First-principles data

DFT-HSE06 gives interstitial Mn in zinc-blende SiGe in F-43m (an ordered alloy, charge +1, spin 2, about C3v symmetry, nucleus: Ge with 4 Si at 2.39 to 2.47 Å and 1 Mn at 2.83 Å, 2.83 Å from the atom with the most spin, mean of 3 alike) (remark: the isotropic part lacks core polarization) a ⁷³Ge Fermi contact hyperfine interaction of -1.82 MHz and a ⁷³Ge axial hyperfine parameter b (defined by A∥ = a + 2b) of 0.24 MHz. DFT-HSE06 gives the Ga_Ge-V_Ge complex in alpha-germanium (at the measured lattice, charge 0, spin 1/2, about Cs symmetry, nucleus: Ge with 4 Ge at 2.45 to 2.47 Å, 4.15 Å from the atom with the most spin) (remark: sensitive to the k-mesh; rough, as it's sensitive to the k-mesh; the isotropic part lacks core polarization) a ⁷³Ge Fermi contact hyperfine interaction of -13.6 MHz and a ⁷³Ge axial hyperfine parameter b (defined by A∥ = a + 2b) of -1.93 MHz. DD-PBE0 on HSE06 geometries predicts that Au on Ge's site in rutile GeO2 in P42/mnm (charge -1, spin 1, about D2h symmetry, nucleus: Ge with 6 O at 1.82 to 1.94 Å, 2.92 Å from the atom with the most spin, mean of 2 alike) (remark: the isotropic part lacks core polarization) has a ⁷³Ge Fermi contact hyperfine interaction of 4.56 MHz and a ⁷³Ge axial hyperfine parameter b (defined by A∥ = a + 2b) of -0.08 MHz. DFT-HSE06 gives the Ge_La-Oᵢ complex in hexagonal lanthanum oxide (charge 0, spin 1/2, about C1 symmetry, nucleus: Ge with 4 O at 1.76 to 1.78 Å, part of the defect, 3.1 Å from the atom with the most spin) (remark: this charge is never the stable one; the isotropic part lacks core polarization) a ⁷³Ge Fermi contact hyperfine interaction of 9.12 MHz and a ⁷³Ge axial hyperfine parameter b (defined by A∥ = a + 2b) of 0.18 MHz.